Relaxed structures from a DFT study of In on P's site near the interface of Al2O3 on In-terminated InP(001)

They can include metastable forms and reference structures, such as a clean host or a free molecule. Learned potentials proposed many of the starting structures, and made any amorphous part.

A periodic cell (Al58H2In57O98P47, charge +4), relaxed in r2SCAN:
262
Lattice="11.8136 0 0 0 11.8136 0 0.3338 0.4991 31.6408" pbc="T T T"
In 0.32 0.062 0.035
H 4.237 1.645 -0.003
O 7.371 10.655 0.056
In 5.714 0.251 0.206
In 2.665 2.974 0.227
In 9.004 3.01 0.203
In 11.616 6.173 0.152
In 8.671 9.105 0.537
In 2.894 9.093 0.873
P 4.428 4.547 1.371
P 7.377 1.67 1.625
P 10.292 4.608 1.698
P 7.209 7.352 1.678
P 10.431 10.608 1.684
P 1.383 7.379 1.794
P 1.384 1.526 1.861
P 4.505 10.605 1.964
In 5.813 3.122 2.995
In 3.086 5.984 3.049
In 8.838 0.155 3.065
In 11.739 3.126 3.13
In 8.784 6.023 3.125
In 11.765 9.049 3.137
In 5.899 8.921 3.219
In 2.903 0.162 3.344
P 1.546 4.512 4.592
P 7.261 4.598 4.621
P 10.253 7.525 4.635
P 7.424 10.468 4.62
P 10.329 1.638 4.689
P 4.467 1.683 4.667
P 4.381 7.483 4.691
P 1.422 10.433 4.74
In 0.313 6.337 5.782
In 8.483 2.82 5.851
In 5.901 0.107 6.08
In 11.778 0.123 6.176
In 3.01 3.118 6.167
In 5.857 6.048 6.178
In 2.941 8.992 6.164
In 8.88 9.065 6.154
P 1.527 1.594 7.606
P 7.351 7.591 7.599
P 4.431 10.484 7.607
P 7.338 1.579 7.695
In 10.328 4.497 7.704
P 4.432 4.58 7.675
P 1.454 7.511 7.69
P 10.33 10.489 7.674
In 2.985 6.05 9.142
In 5.887 3.114 9.154
In 11.802 9.038 9.151
In 5.882 9.07 9.159
In 3.01 11.937 9.162
In 8.878 11.951 9.158
In 0.308 2.844 9.406
In 8.634 6.381 9.377
P 4.441 1.637 10.631
P 7.431 4.57 10.604
P 4.449 7.533 10.594
P 1.485 10.494 10.604
P 7.383 10.51 10.62
P 10.339 1.622 10.654
P 1.507 4.634 10.667
P 10.392 7.565 10.696
In 5.96 0.206 12.144
In 5.963 6.125 12.12
In 2.944 8.986 12.078
In 2.997 3.105 12.159
In 8.942 3.179 12.172
In 11.837 6.049 12.243
In 8.834 9.076 12.17
In 11.872 11.939 12.184
P 4.526 4.596 13.53
P 4.44 10.468 13.466
P 1.466 1.703 13.603
P 7.443 1.717 13.566
P 1.494 7.59 13.638
P 7.42 7.554 13.628
P 10.3 10.547 13.6
P 10.38 4.594 13.705
In 3.004 11.956 14.937
In 3.099 6.111 14.994
In 5.951 9.148 15.045
In 8.929 0.328 15.148
In 5.969 3.155 15.109
In 11.661 8.973 15.121
In 8.929 6.118 15.202
In 11.722 3.016 15.265
P 4.747 1.302 16.375
P 1.839 4.38 16.375
P 1.344 10.655 16.355
P 4.555 7.57 16.534
P 7.311 10.723 16.484
P 7.455 4.556 16.645
P 10.478 7.432 16.728
P 10.492 1.447 16.794
In 2.868 9.093 17.575
In 8.878 9.118 17.625
In 3.179 2.616 17.707
In 6.395 6.438 17.968
In 8.942 2.919 18.158
In 1.591 5.716 18.396
O 1.391 7.766 18.368
In 6.12 0.297 18.487
O 7.291 8.138 18.637
In 0.962 11.752 18.655
O 1.567 1.931 18.878
O 7.774 1.417 19.164
O 4.42 3.383 19.16
O 2.675 10.444 19.17
H 9.565 4.073 19.276
O 8.542 10.292 19.415
O 4.341 0.783 19.716
O 3.319 6.031 19.685
O 5.59 10.29 19.806
O 0.747 4.609 19.941
Al 0.761 8.339 19.877
Al 7.087 9.331 19.95
Al 4.598 4.859 20.019
O 6.011 5.916 19.979
O 11.088 9.251 19.951
Al 1.122 2.891 20.295
Al 3.96 10.953 20.298
O 11.587 11.672 20.321
Al 9.996 10.738 20.39
Al 4.377 2.282 20.779
O 11.757 7.095 20.869
Al 7.933 1.463 20.974
O 11.369 2.5 20.981
O 2.214 8.401 20.952
O 6.227 2.228 21.146
Al 3.075 6.91 21.203
O 9.497 0.529 21.343
O 2.601 2.988 21.271
Al 0.438 5.535 21.41
O 7.107 8.307 21.436
O 4.743 4.086 21.603
Al 6.183 6.773 21.566
Al 10.759 8.453 21.648
O 8.492 3.12 21.698
O 9.442 9.732 21.786
Al 11.314 0.863 21.878
O 3.127 10.715 21.917
Al 10.218 3.311 22.103
Al 6.692 3.717 22.142
O 2.105 5.712 22.117
O 7.263 11.984 22.14
O 4.529 7.014 22.153
O 4.245 1.176 22.328
O 10.877 4.951 22.348
Al 2.07 9.354 22.49
O 1.198 0.985 22.551
Al 3.059 4.155 22.628
O 6.923 5.492 22.554
O 0.255 9.201 22.631
O 9.712 7.459 22.702
Al 5.918 1.116 22.811
Al 8.315 8.673 22.803
Al 2.796 12.167 23.003
Al 8.87 11.53 23.056
O 10.751 11.582 23.319
O 10.931 2.358 23.418
O 6.451 2.735 23.592
Al 10.239 6.061 23.623
O 2.758 8.178 23.685
O 1.571 3.823 23.778
O 4.13 4.895 23.871
Al 1.011 2.125 23.956
Al 3.754 6.696 24.028
O 8.389 10.045 24.009
Al 11.725 10.336 23.984
O 7.477 7.742 24.109
O 1.746 10.489 24.132
O 8.733 1.178 24.18
Al 7.346 6.016 24.226
O 8.96 5.186 24.427
O 2.749 1.364 24.502
O 6.069 0.484 24.556
O 11.695 6.425 24.563
Al 7.237 1.801 24.84
Al 1.148 5.176 24.908
Al 10.248 1.661 25.062
O 5.122 6.93 25.098
Al 2.318 9.118 25.133
O 12.031 1.492 25.399
Al 5.018 4.823 25.41
O 6.787 4.878 25.446
O 2.587 6.024 25.432
Al 8.049 8.964 25.428
O 10.959 9.613 25.388
O 9.409 7.605 25.793
O 6.276 9.603 25.791
Al 8.512 4.147 25.905
Al 11.33 7.829 25.85
Al 3.629 1.587 26.008
O 10.185 3.339 25.966
Al 5.957 11.31 26.003
O 4.554 3.158 26.118
O 3.621 9.061 26.244
O 7.752 2.55 26.312
Al 5.261 8.246 26.331
O 1.214 8.391 26.284
O 9.712 0.492 26.492
O 1.014 4.392 26.505
O 4.492 12.001 26.708
Al 10.274 10.549 26.88
Al 0.699 1.066 26.997
O 8.632 9.727 26.997
O 4.545 5.449 27.122
Al 2.643 5.208 27.159
O 11.154 6.598 27.191
O 12.048 11.246 27.203
O 2.332 1.605 27.266
Al 11.372 3.672 27.257
Al 9.386 6.649 27.272
O 6.788 7.52 27.328
O 6.847 12.122 27.331
O 8.752 5.029 27.46
Al 8.381 1.216 27.559
Al 2.58 8.288 27.611
Al 4.822 3.765 27.874
O 11.533 2.086 28.088
O 2.052 6.601 28.114
O 4.428 7.904 28.136
Al 5.749 6.336 28.227
Al 5.302 0.56 28.422
O 3.069 3.927 28.398
Al 7.904 8.785 28.362
O 10.896 9.413 28.404
Al 0.386 6.22 28.52
O 6.305 4.605 28.578
O 4.834 2.235 28.656
Al 0.398 10.472 28.747
O 8.852 2.623 28.76
O 11.691 4.535 28.847
O 9.014 7.411 28.781
O 2.001 9.64 28.766
Al 3.026 2.045 28.869
Al 8.017 4.178 28.886
O 6.522 9.711 29.044
O 9.032 12.035 29.033
Al 10.392 1.362 29.342
O 3.627 12.059 29.256
Al 5.267 8.613 29.55
Al 10.244 8.358 29.742
O 11.719 7.207 29.817
O 11.681 11.835 29.824
O 5.924 7 29.942
Al 3.009 10.597 29.88
Al 7.742 11.043 29.893
O 6.339 12.198 29.855
O 8.784 9.522 29.953
O 1.876 2.325 30.234
Al 0.527 3.533 30.173
O 8.142 4.74 30.609
O 4.137 9.412 30.583
O 10.904 2.497 30.748
O 1.242 4.703 31.297
O 2.055 10.866 31.338
In 6.749 6.065 31.575
O 10.439 8.245 31.55

A periodic cell (Al58H2In57O98P47, net moment 2 μB), relaxed in r2SCAN:
262
Lattice="11.8136 0 0 0 11.8136 0 0.3338 0.4991 31.6408" pbc="T T T"
In 0.515 0.153 0.052
In 8.999 3.059 0.136
O 7.884 10.85 0.098
In 2.76 3.306 0.194
In 11.514 6.308 0.153
In 6.061 0.053 0.406
In 8.93 9.239 0.895
In 2.947 9.102 0.989
P 4.539 4.772 1.461
P 7.413 1.79 1.679
P 10.295 4.659 1.685
P 1.537 1.736 1.81
P 1.365 7.424 1.823
P 7.332 7.49 1.756
P 10.649 10.814 1.816
P 4.558 10.658 2.03
In 5.871 3.295 3.083
In 3.123 6.091 3.139
In 8.972 0.323 3.174
In 11.831 3.23 3.188
In 8.87 6.106 3.254
In 5.996 9.004 3.344
In 0.051 9.149 3.267
In 2.972 0.355 3.365
P 1.633 4.652 4.606
P 4.552 1.794 4.718
P 10.354 1.799 4.743
P 7.34 4.652 4.692
P 10.401 7.618 4.676
P 7.522 10.579 4.667
P 4.426 7.607 4.751
P 1.55 10.585 4.77
In 5.977 0.202 6.137
In 0.237 6.209 6.088
In 11.827 0.26 6.178
In 8.7 3.105 6.198
In 3.019 3.212 6.19
In 5.927 6.139 6.207
In 3.033 9.146 6.244
In 8.951 9.088 6.18
In 10.433 4.703 7.626
P 7.351 1.627 7.729
P 1.564 1.684 7.657
P 4.469 4.669 7.702
P 1.584 7.68 7.685
P 7.394 7.666 7.657
P 4.517 10.603 7.682
P 10.388 10.577 7.678
In 11.851 9.086 9.147
In 3.015 0.218 9.173
In 8.913 0.213 9.171
In 5.924 3.18 9.176
In 3 6.156 9.155
In 5.942 9.117 9.183
In 0.168 3.045 9.294
In 8.755 6.22 9.261
P 1.492 10.576 10.64
P 4.455 1.716 10.665
P 10.383 1.655 10.699
P 1.535 4.699 10.672
P 7.366 4.662 10.696
P 4.489 7.6 10.654
P 10.38 7.625 10.666
P 7.439 10.562 10.665
In 5.98 0.264 12.118
In 2.995 3.209 12.135
In 8.926 3.217 12.111
In 2.955 9.06 12.07
In 11.841 6.14 12.165
In 5.938 6.151 12.197
In 8.902 9.088 12.15
In 11.851 12 12.204
P 4.456 10.539 13.479
P 1.487 1.776 13.604
P 7.454 1.766 13.585
P 4.461 4.653 13.64
P 1.504 7.639 13.635
P 10.389 4.643 13.65
P 7.486 7.584 13.662
P 10.335 10.539 13.669
In 3.028 0.244 14.914
In 5.98 9.174 14.978
In 8.904 0.305 15.095
In 5.942 3.172 15.099
In 2.973 6.123 15.079
In 11.83 3.186 15.195
In 8.941 6.073 15.19
In 11.762 9.014 15.151
P 4.602 7.585 16.448
P 1.409 10.737 16.375
P 4.625 1.465 16.459
P 7.268 10.767 16.48
P 1.542 4.698 16.613
P 10.398 1.645 16.684
P 7.424 4.571 16.659
P 10.479 7.44 16.764
In 2.969 9.12 17.458
In 8.81 9.121 17.553
In 3.029 2.931 17.659
In 6.31 6.434 17.971
In 0.326 0.412 18.196
In 8.836 2.99 18.193
O 1.478 7.951 18.357
In 6.026 0.345 18.467
In 0.455 6.164 18.479
O 7.28 8.112 18.606
O 1.49 2.02 18.785
O 7.76 1.397 19.149
O 4.42 3.305 19.153
H 9.599 4.075 19.303
O 2.641 10.154 19.309
O 8.59 10.245 19.366
O 3.337 5.976 19.664
Al 1.28 8.998 19.742
O 4.283 0.673 19.755
O 5.597 10.24 19.81
O 0.667 4.586 19.918
Al 7.107 9.297 19.926
Al 4.561 4.812 19.996
O 6.037 5.815 19.969
O 11.38 9.331 19.979
O 11.517 11.775 20.12
Al 1.081 2.906 20.241
Al 10.067 10.657 20.331
Al 3.942 10.838 20.325
O 11.692 6.935 20.627
Al 4.338 2.219 20.744
Al 7.92 1.407 20.96
O 11.363 2.459 20.997
O 6.207 2.163 21.123
Al 3.038 6.792 21.14
O 2.225 8.315 21.09
O 2.556 2.917 21.226
O 9.486 0.445 21.338
Al 0.397 5.484 21.404
O 7.114 8.23 21.386
Al 6.155 6.709 21.539
Al 10.922 8.33 21.494
O 4.709 4.004 21.584
O 9.529 9.543 21.611
O 8.484 3.052 21.696
Al 11.329 0.798 21.812
O 3.146 10.629 21.987
Al 10.211 3.249 22.13
Al 6.645 3.665 22.122
O 2.064 5.635 22.135
O 4.491 6.895 22.134
O 7.253 11.937 22.133
O 4.226 1.155 22.341
O 10.871 4.878 22.402
O 1.201 0.891 22.548
Al 3.018 4.059 22.589
O 6.867 5.43 22.552
O 9.818 7.378 22.627
Al 2.119 9.239 22.619
Al 8.427 8.562 22.68
O 0.299 9.052 22.669
Al 5.902 1.054 22.808
Al 8.901 11.509 23.012
Al 2.81 12.109 23.001
O 10.796 11.459 23.22
O 10.926 2.279 23.435
O 6.436 2.666 23.571
Al 10.188 6.014 23.649
O 1.56 3.71 23.759
O 2.839 8.089 23.784
O 4.099 4.728 23.871
O 8.494 9.975 23.861
Al 0.991 2.023 23.956
Al 3.769 6.545 23.974
O 7.564 7.696 24.02
Al 11.729 10.214 23.976
O 8.755 1.111 24.15
Al 7.159 6.012 24.25
O 1.747 10.326 24.229
O 8.87 5.184 24.441
O 2.741 1.213 24.544
O 6.083 0.421 24.577
O 11.669 6.348 24.587
Al 7.253 1.732 24.803
O 5.272 6.835 24.849
Al 1.13 5.089 24.868
Al 10.229 1.625 25.09
Al 2.361 8.967 25.249
Al 8.13 8.947 25.289
O 12.016 1.416 25.41
Al 4.986 4.522 25.381
O 6.722 4.748 25.417
O 2.565 5.941 25.384
O 10.953 9.553 25.406
O 6.32 9.558 25.572
O 9.405 7.58 25.748
Al 8.456 4.122 25.891
Al 11.324 7.755 25.868
O 10.153 3.31 25.965
Al 5.372 8.157 26.042
Al 6.037 11.23 26.046
Al 3.65 1.374 26.059
O 4.57 2.938 26.125
O 7.762 2.494 26.248
O 1.001 4.263 26.449
O 1.205 8.306 26.379
O 3.694 8.738 26.359
O 9.686 0.456 26.479
O 4.523 11.789 26.736
O 8.551 9.716 26.892
Al 10.229 10.512 26.878
Al 0.718 0.963 26.992
O 4.469 5.304 27
Al 2.587 5.07 27.14
Al 11.367 3.578 27.232
O 11.064 6.522 27.189
Al 9.299 6.635 27.231
O 6.537 7.446 27.228
O 12.035 11.159 27.225
O 2.357 1.429 27.306
O 8.617 5.039 27.43
O 6.899 12.076 27.39
Al 8.386 1.278 27.584
Al 2.567 8.069 27.744
Al 4.791 3.627 27.888
O 11.505 1.984 28.037
O 1.898 6.409 28.105
Al 7.63 8.85 28.248
Al 5.535 6.315 28.252
O 3.05 3.78 28.371
O 10.783 9.42 28.41
O 4.13 7.527 28.533
Al 5.358 12.141 28.52
O 4.867 2.053 28.611
O 6.139 4.614 28.637
Al 12.057 6.122 28.552
O 6.058 9.684 28.602
O 8.82 7.468 28.653
O 8.551 2.666 28.754
O 11.637 4.42 28.811
O 1.977 9.509 28.848
Al 0.386 10.356 28.762
Al 3.048 1.907 28.935
Al 7.871 4.246 28.898
O 9.193 12.111 29.023
O 3.662 11.935 29.328
Al 10.637 1.215 29.411
Al 5.15 8.55 29.553
Al 9.992 8.396 29.67
O 11.448 7.106 29.797
O 8.447 9.533 29.761
O 6.12 7.1 29.901
O 11.781 11.706 29.882
Al 2.999 10.493 29.961
Al 8.025 11.202 29.986
O 6.427 12.017 30.001
O 1.723 2.15 30.137
Al 0.551 3.492 30.162
O 8.14 4.842 30.59
O 10.902 2.477 30.718
O 4.155 9.367 30.701
H 4.278 2.937 30.877
O 1.274 4.744 31.17
O 10.377 8.457 31.419
O 2.103 10.841 31.424
In 6.825 6.228 31.612

A periodic cell (Al58H2In57O98P47, charge +2, net moment 2 μB), relaxed in r2SCAN:
262
Lattice="11.8136 0 0 0 11.8136 0 0.3338 0.4991 31.6408" pbc="T T T"
In 6.458 5.601 0.008
O 7.509 10.626 0.009
In 8.992 3.024 0.208
In 2.691 3.179 0.167
In 11.603 6.192 0.153
In 5.918 0.097 0.304
In 8.796 9.132 0.59
In 2.891 9.146 0.955
P 4.446 4.681 1.46
P 7.353 1.725 1.661
P 10.291 4.629 1.71
P 7.281 7.425 1.712
P 10.486 10.722 1.68
P 1.453 1.658 1.808
P 1.373 7.415 1.815
P 4.503 10.68 2.021
In 8.891 0.228 3.113
In 5.792 3.209 3.051
In 3.097 6.075 3.133
In 11.786 3.174 3.164
In 8.823 6.078 3.19
In 11.778 9.139 3.151
In 5.952 8.98 3.255
In 2.899 0.305 3.365
P 1.566 4.603 4.618
P 7.266 4.637 4.627
P 10.316 7.617 4.627
P 10.322 1.719 4.706
P 4.477 1.753 4.727
P 4.41 7.59 4.732
P 1.453 10.53 4.743
P 7.452 10.536 4.652
In 0.231 6.316 5.933
In 8.574 3.005 6.006
In 5.925 0.168 6.121
In 11.791 0.218 6.182
In 2.984 3.187 6.204
In 5.88 6.1 6.181
In 2.97 9.103 6.195
In 8.916 9.1 6.16
In 10.445 4.55 7.527
P 7.404 7.604 7.623
P 7.345 1.615 7.706
P 1.494 1.689 7.667
P 4.444 4.645 7.696
P 1.526 7.617 7.686
P 10.355 10.549 7.68
P 4.463 10.554 7.662
In 11.842 9.091 9.14
In 2.992 0.204 9.174
In 8.898 0.195 9.169
In 5.901 3.151 9.151
In 2.992 6.124 9.161
In 5.921 9.092 9.173
In 0.18 3.025 9.409
In 8.664 6.343 9.399
P 4.485 7.572 10.641
P 1.493 10.549 10.637
P 7.428 10.534 10.645
P 10.364 1.621 10.714
P 4.458 1.688 10.651
P 7.398 4.603 10.663
P 1.553 4.689 10.708
P 10.422 7.596 10.672
In 5.98 0.239 12.127
In 2.966 9.042 12.083
In 3.019 3.173 12.158
In 8.941 3.186 12.159
In 5.95 6.136 12.193
In 11.861 6.107 12.226
In 8.891 9.079 12.162
In 11.868 11.973 12.222
P 4.463 10.521 13.482
P 7.451 1.74 13.591
P 1.494 1.756 13.608
P 4.487 4.634 13.63
P 1.518 7.63 13.647
P 10.392 4.622 13.676
P 7.491 7.561 13.655
P 10.344 10.514 13.662
In 3.039 12.043 14.931
In 5.994 9.165 14.994
In 8.916 0.288 15.11
In 5.955 3.158 15.123
In 3 6.113 15.089
In 11.848 3.167 15.225
In 8.945 6.062 15.217
In 11.774 9.004 15.177
P 1.416 10.732 16.382
P 4.636 1.452 16.465
P 4.614 7.582 16.456
P 7.284 10.755 16.489
P 1.563 4.693 16.613
P 10.416 1.623 16.691
P 7.429 4.567 16.673
P 10.483 7.435 16.773
In 2.978 9.116 17.477
In 8.828 9.123 17.592
In 3.046 2.925 17.671
In 6.326 6.443 17.989
In 0.352 0.402 18.23
In 8.859 2.983 18.203
O 1.472 7.961 18.36
In 6.04 0.346 18.493
In 0.469 6.167 18.488
O 7.284 8.127 18.627
O 1.5 2.031 18.789
O 7.783 1.394 19.148
O 4.439 3.322 19.148
H 9.643 4.094 19.268
O 2.633 10.167 19.308
O 8.597 10.255 19.39
O 4.282 0.69 19.744
O 3.373 6.007 19.66
Al 1.269 9.002 19.755
O 5.601 10.26 19.812
O 0.697 4.607 19.919
Al 4.581 4.826 19.996
O 6.062 5.825 19.98
Al 7.111 9.313 19.951
O 11.365 9.338 19.983
O 11.533 11.781 20.143
Al 1.097 2.921 20.248
Al 3.937 10.857 20.325
Al 10.074 10.675 20.357
O 11.712 6.959 20.641
Al 4.35 2.234 20.744
Al 7.942 1.412 20.964
O 11.371 2.478 20.983
O 6.224 2.162 21.113
Al 3.069 6.822 21.137
O 2.241 8.336 21.093
O 2.576 2.945 21.227
O 9.503 0.459 21.352
Al 0.432 5.507 21.407
O 7.13 8.25 21.412
Al 6.18 6.723 21.549
Al 10.925 8.348 21.512
O 4.74 4.015 21.579
O 8.5 3.069 21.676
O 9.536 9.576 21.654
Al 11.332 0.828 21.836
O 3.151 10.654 21.984
Al 10.225 3.272 22.117
Al 6.662 3.675 22.107
O 2.099 5.663 22.133
O 4.519 6.936 22.143
O 7.269 11.936 22.13
O 4.239 1.17 22.329
O 10.904 4.893 22.395
O 1.208 0.914 22.545
O 6.907 5.44 22.546
Al 3.044 4.083 22.597
O 9.821 7.392 22.646
Al 2.129 9.266 22.619
Al 8.431 8.58 22.717
O 0.311 9.079 22.672
Al 5.918 1.072 22.786
Al 8.907 11.505 23.028
Al 2.817 12.139 22.996
O 10.798 11.483 23.255
O 10.933 2.281 23.414
O 6.464 2.681 23.556
Al 10.242 6.024 23.645
O 1.571 3.74 23.761
O 4.127 4.781 23.848
O 2.853 8.122 23.791
O 8.491 9.981 23.909
Al 1.005 2.048 23.956
Al 3.78 6.585 23.951
Al 11.745 10.236 23.986
O 7.559 7.697 24.061
O 8.752 1.119 24.161
Al 7.282 5.982 24.225
O 1.764 10.365 24.227
O 8.935 5.165 24.432
O 6.075 0.442 24.546
O 2.743 1.284 24.518
O 11.713 6.375 24.581
Al 7.249 1.749 24.802
Al 1.155 5.103 24.881
O 5.233 6.81 24.938
Al 10.243 1.611 25.073
Al 8.145 8.944 25.342
Al 2.388 9.015 25.252
O 12.023 1.433 25.408
Al 5.003 4.716 25.392
O 6.77 4.787 25.427
O 2.604 5.936 25.401
O 10.973 9.553 25.41
O 6.325 9.576 25.642
O 9.43 7.561 25.774
O 10.16 3.292 25.944
Al 8.48 4.1 25.889
Al 11.371 7.775 25.875
Al 3.622 1.509 26.033
Al 5.973 11.263 25.997
O 4.532 3.092 26.115
Al 5.387 8.159 26.096
O 7.744 2.484 26.279
O 1.248 8.333 26.379
O 3.726 8.813 26.361
O 9.692 0.433 26.478
O 1.003 4.304 26.473
O 4.483 11.896 26.698
Al 10.271 10.497 26.894
Al 0.696 1.003 27.01
O 8.607 9.676 26.96
Al 2.619 5.126 27.136
O 4.511 5.416 27.08
Al 11.356 3.594 27.227
O 11.142 6.519 27.177
Al 9.385 6.583 27.236
O 12.05 11.185 27.225
O 2.326 1.539 27.284
O 6.6 7.519 27.318
O 8.693 4.99 27.44
O 6.837 12.063 27.353
Al 8.363 1.194 27.557
Al 2.615 8.151 27.76
Al 4.804 3.728 27.876
O 11.468 2.007 28.056
O 1.991 6.471 28.118
Al 5.592 6.359 28.313
Al 7.827 8.742 28.329
O 3.058 3.868 28.399
O 10.88 9.363 28.393
Al 5.297 0.485 28.45
Al 0.337 6.121 28.525
O 4.238 7.704 28.533
O 4.832 2.163 28.584
O 6.224 4.622 28.624
O 8.954 7.371 28.705
O 8.744 2.599 28.753
O 11.634 4.446 28.81
O 2 9.578 28.844
Al 0.39 10.41 28.775
Al 3.016 2.003 28.904
Al 7.949 4.176 28.896
O 6.448 9.715 28.99
O 9.027 11.995 29.007
O 3.627 12.018 29.276
Al 10.396 1.283 29.357
Al 10.179 8.311 29.698
Al 5.262 8.601 29.66
O 11.62 7.107 29.797
O 11.648 11.764 29.845
O 8.717 9.45 29.893
Al 3.014 10.568 29.936
Al 7.748 10.991 29.851
O 6.332 12.164 29.914
O 6.101 7.06 29.985
O 1.72 2.203 30.149
Al 0.483 3.481 30.149
O 8.134 4.747 30.614
O 10.85 2.469 30.736
O 4.196 9.479 30.702
H 4.311 2.794 30.983
O 1.226 4.708 31.199
O 2.06 10.886 31.376
O 10.472 8.286 31.492
In 0.721 0.65 31.628
